Calculated properties

formula, case, functional, remark, result
tetragonal P42/nmc ZrO2 co-doped with Al on 3.12% of cation sites and F on 1.56% of anion sites, "fully relaxed, single Zr31AlO63F SQS", r²SCAN+rVV10, -, ECN of F 1.1; average first-shell bond length of F 1.920 Å
reaction Ru(CH3NC(CH3)NCH2)(Me-amd)* → Ru(Me-amd)* + CH3NC(CH3)NCH2* on Al-terminated RuAl(100), "Me-amd: N,N'-dimethylacetamidinate", optB88-vdW//rev-vdW-DF2, "the same calculation in rev-vdW-DF2 missed its lab check; the barrier may be far too high, as the path may not begin at the reactant's lowest pose", energy barrier for the surface reaction from the adsorbed initial state 1.28 eV
"α-Al2O3 (0001) (hydroxylated, bridging OH: 15.3 nm⁻²)", "C atom (in C3H7AlO; bonded to 3 H and C; one of 2 alike) of the adsorbed product of the step O-H* + O-AlMe(OiPr)* → (O)2Al(OiPr)* + CH4 (earlier: AlMe2(OiPr) monomer binds at O-H and loses Me as CH4), adsorbate coverage of 0.73 per nm²", r²SCAN ΔSCF on r²SCAN+rVV10 geometries, not checked against measurements; the product may have lower forms, C 1s binding energy shift relative to C bonded to 3 H and C in gas-phase AlMe2(OiPr) -1.11 eV; initial-state part of the C 1s shift (relative to C bonded to 3 H and C in gaseous AlMe2(OiPr)) -0.52 eV; final-state (screening) part of the C 1s shift (relative to C bonded to 3 H and C in gaseous AlMe2(OiPr)) -0.59 eV
the reaction Si(CH3)(OC(CH3)(CHC(CH3)(O)))* → SiOC(CH3)(CHC(CH3)(O))* + CH3* on Cu(111), -, rev-vdW-DF2, -, "C-Si bond length in the transition state (breaking bond) 2.92 Å; imaginary frequency of the transition state (magnitude, rigid slab) 90 1/cm; transition-state net Bader charge of the adsorbate 0.09 e; ZPE difference between transition state and initial state -0.04 eV"